Formula	Space group	System	Functional	Remark	Result
the reaction CNH2* → NH2* + C* on Al-terminated Al3Ti(110)	-	-	RPBE//rev-vdW-DF2	not checked against measurements	reaction energy for separately adsorbed reactants and products -0.62 eV
reaction MoCl4* + SiH3* → MoCl3* + SiH3Cl* on Si-terminated hexagonal MoSi2(10-11)	-	-	optB88-vdW//rev-vdW-DF2	the same calculation in rev-vdW-DF2 missed its lab check; the surface itself rearranges; a much lower path may exist; further bonds break past the saddle	activation barrier with respect to the separately adsorbed reactants 1.50 eV
hydroxylated wurtzite ZnO(0001) with 5.6 bridging OH/nm²	-	reaction O-H* + GaMe3 → O-GaMe2* + CH4 (first ligand exchange), 1.08 nm² simulation cell	r2SCAN+rVV10	not checked against measurements; a more strongly bound state lies off this path; the polar slab has an unscreened field	adsorption energy of the reactant before it reacts (negative values mean binding) -1.50 eV
Br⁺ elimination from SiHBr3⁺ in vacuum to yield SiHBr2	-	-	ωB97M-V//ωB97X-D3(BJ)	not checked against measurements	E_diss at 0 K 5.26 eV
reaction MoO2Br(g) → MoOBr(g) + O(g)	-	-	PBE0-D3(BJ)//ωB97X-D3(BJ)	not checked against measurements	bond dissociation energy at 0 K 6.02 eV
pair of neutral V and Ru atoms in vacuum	-	lowest potential curve found, separated-atom asymptote set to zero	scalar-relativistic PBE0	not checked against measurements	interaction energy ΔE_int at 1.2 Å 30.49 eV; interaction energy ΔE_int at 1.3 Å 15.36 eV; interaction energy ΔE_int at 1.4 Å 6.341 eV; interaction energy ΔE_int at 1.5 Å 1.299 eV; interaction energy ΔE_int at 1.6 Å -1.311 eV; interaction energy ΔE_int at 1.8 Å -2.812 eV
amorphous In-Ga-Zn-O (In:Ga:Zn = 2:1:1)	-	O atom (bonded to 1 In and 2 Ga; 2.93 Å from the defect) at an O vacancy (charge +2; the missing O was bonded to 2 In and 2 Zn; nearest metals Zn at 2.2 Å, Zn at 2.4 Å, In at 2.5 Å, In at 2.7 Å and Ga at 2.9 Å)	DFT-r2SCAN	such values missed their lab check; a learned potential made the glass; includes a lasting rearrangement of the glass; the sign means little, as η is near 1	oxygen-17 quadrupolar coupling C_Q 4.73 MHz; EFG asymmetry parameter η 0.93
polar orthorhombic ZrO2	-	P-for-O substitution, 4a site coordinated by 3 Zr and 1 O, average neighbour distance 2.23 Å, with elemental reservoirs	rev-vdW-DF2 with HSE06 band edges	not checked against measurements	formation energy for E_F in the middle of the band gap 7.48 eV; favoured charge state with the Fermi energy at the middle of the band gap 1 e
bare TiN(100)	-	bis(ethylcyclopentadienyl)ruthenium adsorbed on a full inhibitor layer of butanal (bound by butanal → C4H7O* + ½ H2; 5.6 per nm²), 1.78 nm² cell	transition-state theory on optB88-vdW//r2SCAN+rVV10	not checked against measurements; with estimated vibrations	Arrhenius desorption activation energy of the intact molecule at 250 °C 0.95 eV; 150 °C rate constant for desorption as the intact molecule, as log10(k/s⁻¹) 6.9; 250 °C rate constant for desorption as the intact molecule, as log10(k/s⁻¹) 9.1; 350 °C rate constant for desorption as the intact molecule, as log10(k/s⁻¹) 10.6
β-Si3N4(0001) with 6.0 NH2 and 6.0 NH per nm²	-	reaction N-H* + N-Hf(NEtMe)3* → (N)2Hf(NEtMe)2* + HNEtMe (later ligand exchange; following N-H* + Hf(NEtMe)4 → N-Hf(NEtMe)3* + HNEtMe; the grafted Hf is bonded to one NH and one NH2 of the surface), 1.50 nm² cell	ωB97M-V//r2SCAN+rVV10	r2SCAN+rVV10 missed its lab check on barriers	ΔE‡ 0.70 eV; reverse activation energy from the adsorbed products 0.80 eV
(Al, Ta) co-doped rutile TiO2 with 2 Al and 2 Ta on Ti sites in 8 formula units	-	lowest arrangement found, stress-free, space group Imma	r2SCAN+rVV10	not checked against measurements	Al-site ECoN 6; maximum Al displacement from the ideal position 0.00 Å; average Ta bond length 1.974 Å; min. Ta bond length 1.922 Å; Ta-site ECoN 5.9; maximum Ta displacement from the ideal position 0.13 Å
cubic Cu	Fm-3m, No. 225	atomic nitrogen adsorbed on the (100) surface, surface: vicinal (9 -1 1) (no reconstruction), step-edge direction: [011], terrace width: 11.4 Å, coverage: 1 N per 7.6 Å of step	RPBE on rescaled PBEsol geometries	not checked against measurements; the binding is too near zero to tell its sign	terrace-to-step segregation energy (lowest-energy site on each, positive for enrichment at steps) -0.05 eV; step energy change Δβ per unit length (N moved from terrace to step) 7 meV/Å; log10 enrichment factor of the preferred step site over the preferred terrace site from dilute-limit Boltzmann statistics at 25 °C -0.9; log10 enrichment factor of the preferred step site over the preferred terrace site from dilute-limit Boltzmann statistics at 200 °C -0.6; log10 enrichment factor of the preferred step site over the preferred terrace site from dilute-limit Boltzmann statistics at 400 °C -0.4